Calculated properties

* NaLi2MoF6 in R-3: HSE06 formation energy -2.83 eV per atom
* chalcopyrite CdSiSb2: r2SCAN formation energy 0.01 eV per atom
* Cu3AgGe2Se2Te4 in P1: r2SCAN formation energy -0.13 eV per atom
* In5AlAs3Sb3 in P3m1: LDA formation energy -0.16 eV per atom
* Al4CO4 in I-4: HSE06 formation energy -2.32 eV per atom; vs observed: Al4CO4 (phase not stated): formation enthalpy -557.8 kcal/mol, or -2.688 eV/atom (298 K, critically assessed value)
* BaRh3Sn2 in P6/mmm: WC (remark: doubtful: it includes the strain energy of another functional's geometry) formation energy -0.53 eV per atom
* YPt2Al3 in P6/mmm: LDA formation energy -1.03 eV per atom
* Zr3In2Al in P4/mmm: PET-OMat-S (machine-learned potential) formation energy -0.37 eV per atom